[r2SCAN meta-GGA] Nb5CrRu10B4 (P4/m): largest sphere-integrated spin magnetisation = 2.23 Bohr magnetons
[r2SCAN meta-GGA] TbCd (Pm-3m): colour parameter L* = 75, CIELAB a* = 1, b* value = 2, chroma in the CIE L*a*b* colour space = 2
[r2SCAN meta-GGA] VRh2Ir (Ama2): average QTAIM charge of V = 1.32 e, average QTAIM charge of Rh = -0.35 e, average QTAIM charge of Ir = -0.62 e
[r²SCAN+rVV10 shifted to the HSE06 gap] C2H8FN4O4P (Cc): n_∞ = 1.58, optical dielectric constant = 2.51, refractive index at 589 nm = 1.60, optical birefringence (λ → ∞) = 0.157, birefringence (λ = 589 nm) = 0.166, Abbe number V_d = 52
[r2SCAN meta-GGA] barium strontium gallium germanide (BaSrGa₂Ge₂) (P6₃/mmc): number of electrons in occupied 4s states per Ge atom = 1.4, germanium 4s band centre (filled states only, Fermi level at zero) = -8.81 eV, number of electrons in occupied 4p states per Ge atom = 3.3, germanium 4p band centre (filled states only, Fermi level at zero) = -2.82 eV
[HSE06 hybrid DFT] K₂Cm₂Ti₃O₁₀ (I4/mmm): calculated lowest direct bandgap = 3.46 eV, calculated band gap including spin-orbit coupling = 3.25 eV
[r2SCAN meta-GGA] intermetallic MoPt₆Ga (P4/mmm): number of electrons in occupied 4p states per Ga atom = 2.2, gallium 4p band centre (filled states only, Fermi level at zero) = -5.13 eV
[r²SCAN+rVV10] Tl2TmNpSe4 (P2/m): hole effective mass along the b axis = 0.25 m_0
[r²SCAN + spin-orbit coupling] BiTeBr (P63mc): bandgap (r2SCAN, SOC included) = 0.49 eV [experiment: BiTeBr (CdI2 type): band gap 0.6 eV (approximate)]
[r²SCAN+rVV10] TiSbTe₄ (C2/m), 121Sb Mössbauer spectrum: Sb Mössbauer shift δ (w.r.t. InSb) = -4.19 mm/s, antimony nuclear quadrupole coupling e²Qq = -2.28 mm/s, zz component of the Sb electric-field-gradient tensor in its principal axis system = 5.20 ×10²¹ V/m², η_Q(Sb) = 0.78
[r2SCAN meta-GGA] platinum gallium fluoride (PtGaF₆) (P1̄): hole mass m_h at 2 degrees from [11̄1] = 7.4 m_0
[r2SCAN meta-GGA] scandium tungsten iridium boride (Sc₂WIr₅B₂) (P4/mbm): colour parameter L* = 79, CIELAB a* = -2, b* value = 3, chroma in the CIE L*a*b* colour space = 4